Computed values

Formula	Space group	System	Functional	Lowest q = 0 optical phonon frequency ν_opt (minus sign if imaginary) [1/cm]	Mean clamped-ion dielectric constant	Directionally averaged long-wavelength refractive index
RbHS	P21/m	+0.75% biaxial strain in the (010) plane	r2SCAN+D3(BJ)-ATM	35.40	2.673	1.635